| formula | symmetry | system | theory | remark | me* [m_e] |
|---|---|---|---|---|---|
| ordered Hg0.2Zn0.8S0.6Se0.4 | R3m | - | LAK | - | 0.19 |
| Al3 As2 Sb1 | P3m1 | - | DFT-r2SCAN | - | 0.33 |
| Ba1 Ni2 O8 P2 | R-3 | - | TPSS | doubtful | 9.07 |
| Bi1 Ge1 Sb1 Te4 | - | sheet | revPBE | doubtful: the gap is so narrow that the bands may be inverted | 0.10 |
| LiAgCl2 | R-3m | - | DFT-r2SCAN | - | 0.41 |
| Al2 O6 Sr1 Ti1 | I-42m | - | LAK | - | 1.44 |
| Al1 Ga5 N6 | R3 | ε = +1% along [0001], all other strain components zero | DFT-r2SCAN | - | 0.20 |
| GaB2N2As | Cm | +2.4% biaxial strain in the (001) plane | DFT-PBEsol | doubtful | 0.35 |